First-principles data

r²SCAN molecular dynamics gives a recoiling W atom in WS2 (2H polytype, bonded to 6 S, 150-atom cell at 0 K, at r2SCAN+rVV10's lattice, kicked along [-1 0.73 0.27 -0.02], 55° from pointing at a bonded neighbour, on a line that passes 0.8 Å from the W atom 3.1 Å ahead) a maximum PKA displacement at a recoil energy of 35.7 eV of 2.28 Å, a maximum PKA displacement at a recoil energy of 42.8 eV of 2.69 Å, a maximum PKA displacement at a recoil energy of 46.9 eV of 2.90 Å and a maximum PKA displacement at a recoil energy of 51.4 eV of 3.06 Å.

r²SCAN molecular dynamics gives a recoiling As atom in AlAs (F-43m) (bonded to 4 Al, 144-atom cell at 0 K, kicked along [-0.08 -1 -0.75], 33° from pointing at a bonded neighbour, on a line that passes 0.6 Å from the As atom 4.0 Å ahead) a maximum PKA displacement at a recoil energy of 51.4 eV of 6.04 Å.

r²SCAN molecular dynamics gives the B primary knock-on atom (PKA) in BN (boron nitride) (hexagonal BN structure, bonded to 3 N, 192-atom cell at 0 K, at r2SCAN+rVV10's lattice, kicked about 3° off [11-20], 33° from pointing at a bonded neighbour, on a line that passes 0.1 Å from the B atom 2.5 Å ahead) a maximum PKA displacement at a recoil energy of 11.9 eV of 1.00 Å, a maximum PKA displacement at a recoil energy of 14.3 eV of 1.32 Å, a maximum PKA displacement at a recoil energy of 17.2 eV of 1.53 Å, a maximum PKA displacement at a recoil energy of 20.6 eV of 1.66 Å, a maximum PKA displacement at a recoil energy of 24.8 eV of 1.75 Å and a maximum PKA displacement at a recoil energy of 29.7 eV of 1.83 Å.